Calculations on a Sr_La center in LaPdSi [No. 198] (site fraction 1/8) with r2SCAN yield a substitutional energy of 0.60 eV.

With rVV10, we obtain for a Br_Te center (next to 3 In) in ordered In0.75Ga0.25Te0.25Se0.75 [No. 8] (site fraction 1/6) a substitutional energy of -0.34 eV.

With PET-MAD-S 1.6 (machine-learned potential), we obtain for Zn substituting for Zr (6-fold site) in hexagonal ZrO [P-62m] (1 in 18) a substitutional energy of 3.62 eV.

Calculations on a Se_O center (site 1 of 4) in Sr2GeO4 (strontium orthogermanate) [No. 14] (site fraction 1/16) with AM05 (remark: doubtful: it includes the strain energy of another functional's geometry) yield a substitutional energy of 3.25 eV.

With r2SCAN+D3(BJ), we obtain for a S_Cl center in BaBi4O6Cl2 [No. 139] (site fraction 1/4) a substitutional energy of 1.75 eV.

With SOGGA, we obtain for an Ag_Zn center in Sc4Co3Zn [No. 123] (site fraction 1/4) (remark: doubtful: it includes the strain energy of another functional's geometry) a substitutional energy of 0.00 eV.

Calculations on a Si_Ga center (site 6 of 6) in Ga6AlP2As5 [No. 8] (site fraction 1/12) with PET-OMAD-S (machine-learned potential) yield a substitutional energy of 0.59 eV.

Calculations on a Ni_Pt center in TiIrPt2 [No. 123] (site fraction 1/16) with PBEsol yield a substitutional energy of 0.46 eV.

With PET-OMat-S (machine-learned potential), we obtain for a Fe_Sn center in stannite copper cadmium tin selenide (site fraction 1/4) a substitutional energy of 0.93 eV.

With vdW-DF-cx, we obtain for W substituting for Nb in NbIr3 [Pm-3m] (1 in 8) (remark: doubtful: it includes the strain energy of another functional's geometry) a substitutional energy of 1.22 eV.

With r2SCAN+SOC, we obtain for a Ti_Sc center in ScNi2Ag [No. 123] (site fraction 1/8) (remark: doubtful: it includes the strain energy of another functional's geometry) a substitutional energy of 0.88 eV.

With MACE-MPA-0 (machine-learned potential), we obtain for Hg substituting for Cd in zinc-blende CdSe [F-43m] (1 in 16) a substitutional energy of 0.85 eV.